DFT results

With DFT-PBEsol, we obtain for the ZnSiPAs (010) surface (Cc) (7.7 Å film) a specific surface energy of 0.85 J/m². Calculations on the (010) surface of HfTa2C3 (Immm) (6.7 Å film) with DFT (r2SCAN) yield a vacuum work function of 3.29 eV. Calculations on SrAg2Hg (Cmcm) with DFT-PBE yield a length of lattice vector a of 4.872 Å, a b-axis length of 11.21 Å, a c of 7.434 Å, a ρ_calc of 8.248 g/cm3, an average nearest-neighbor distance ⟨dNN⟩ of 2.987 Å and a shortest interatomic contact of 2.819 Å. Calculations on Sc2Al3InN6 (Cm) with vdW-DF-cx yield an E_form of -1.45 eV atom⁻¹. Calculations on In2AlSb2As (Imm2) with DFT-PBEsol yield an average volume per atom of 30.4 Å3/atom. With DFT-PBEsol, we obtain for a neutral Sb vacancy in TaRuSb (F-43m) (24-atom cell) an average outward relaxation of the first-neighbor shell around the defect of -0.005 Å and a greatest distance moved by any host atom of 0.022 Å. With DFT-PBEsol, we obtain for the (10-10) surface of HfSiO4 (P63mc) (5.1 Å film) an E_vac − E_CBM of 3.09 eV. Calculations on the rhombohedral lanthanum cobaltate (11-20) surface (8.1 Å film) with PET-MAD-S 1.6 (machine-learned potential) yield a specific surface energy of 1.49 J/m². With DFT-PBE, we obtain for a neutral hydrogen interstitial defect (H_i) in anti-rutile dititanium nitride (24-atom cell, Ti-rich) a formation energy of -0.49 eV. Calculations on the PbCl2-type calcium difluoride (010) surface (3.6 Å film) with DFT-PBE yield a specific surface energy of 0.22 J/m². As measured, CaF2 (fluorite, Fm-3m) has a surface energy of 0.45 J/m² (controlled cleavage). With revTPSS, we obtain for Sc4AlGaN6 (Cmmm) an E_form of -1.49 eV atom⁻¹. Calculations on a (110)-oriented surface of dilithium metasilicate (Li2SiO3) (Cmc2_1) (4.7 Å film) with PET-MAD-S 1.6 (machine-learned potential) yield a specific surface energy of 1.11 J/m². With PBE+D2, we obtain for the (010) surface of CdV2O6 (C2/m) (7.2 Å film) an IP of 7.42 eV. With DFT-PBE, we obtain for a zinc atom occupying an indium lattice site (Zn_In) in YScInN3 (Imm2) (1 in 5) a length of lattice vector a of 3.347 Å, a b-axis length of 4.711 Å, a c of 9.929 Å, a ⟨d⟩ from the doped site to its 6 NNs of 2.412 Å and a ΔV_atom/V_atom of -0.735 %. Calculations on ordered Ge0.5Si0.5O2 (Cmmm) with SCAN (remark: doubtful: it includes the strain energy of another functional's geometry) yield an E_form of -2.39 eV atom⁻¹. Calculations on thenardite (Na2SO4) (Fddd) with DFT (LDA) yield an E_form of -2.06 eV atom⁻¹. Measurements on it find a formation enthalpy of -1384.5 kJ/mol (298 K). With DFT (LDA), we obtain for the ZrTa2C3 (001) surface (I4/mmm) (6.8 Å film) a theoretical E_gap of 0.00 eV. With DFT-PBEsol, we obtain for spinel tritin tetranitride a length of lattice vector a of 9.044 Å. Measurements on it find a = 9.037 Å (γ, spinel). Calculations on ordered TaMoS0.5Se3.5 (P3m1) with PBE+D3(BJ) yield an E_form of -0.78 eV atom⁻¹. Calculations on the ordered Ge0.25Si0.75 (100) surface (C2/m) (6.3 Å film, hydrogen-capped) with HSE06@PBE yield a theoretical Eg (direct) of 2.084 eV. With HSE06@PBE, we obtain for InAlS3 (Cm) a theoretical Eg (direct) of 2.773 eV. Calculations on a 2D sheet of ordered Sb2Se2.5S0.5 (Pmn2_1) (1 layer) with PBE+D3(BJ) yield an average nearest-neighbor distance ⟨dNN⟩ of 2.689 Å, a thickness d from the bottommost to the topmost atom of 6.341 Å, a length of lattice vector a of 3.975 Å and a b-axis length of 9.366 Å. With DFT (LDA), we obtain for ordered ZnS0.5Se0.5 (R3m) a theoretical E_gap of 1.28 eV. With r2SCAN+rVV10, we obtain for ordered Mg0.4Zn0.6S (R3m) a theoretical widest band gap in the vicinity of the Fermi level of 2.887 eV and a theoretical HOMO-LUMO energy gap ΔEHL of 2.887 eV.